a free-standing (101) film of 6 cation layers cut from tetragonal (P42/nmc) ZrO2 (indexed on a 3.6 × 3.6 × 5.2 Å cell, bare, doped with 2 Y for Zr and 1 O vacancy per 45 Å² cell, dopants in the middle layers) was studied in r²SCAN+rVV10 (remark: not checked against measurements; the doped film is only metastable), where its mean change on doping in the bond vectors of cation layer 1, counted from the surface, mean of both faces equals 0.13 Å, its mean change on doping in the bond vectors of cation layer 2, counted from the surface, mean of both faces equals 0.14 Å and its mean change on doping in the bond vectors of cation layer 3, counted from the surface, mean of both faces equals 0.36 Å. Within r²SCAN+rVV10, a slab model of the tetragonal Hf$_{0.5}$Zr$_{0.5}$O$_2$ (101) surface (P42/nmc, free-standing, 6 cation layers) (indices relative to a 3.6 × 3.6 × 5.2 Å cell, Hf and Zr ordered in alternate planes, without passivation, 2 Gd_Hf and 1 O vacancy per 45 Å² cell, dopants in the slab's central layers) (remark: not checked against measurements; the doped film is only metastable) is found to have a mean change on doping in the bond vectors of cation layer 1, counted from the surface, mean of both faces of 0.20 Å, a mean change on doping in the bond vectors of cation layer 2, counted from the surface, mean of both faces of 0.28 Å and a mean change on doping in the bond vectors of cation layer 3, counted from the surface, mean of both faces of 0.24 Å.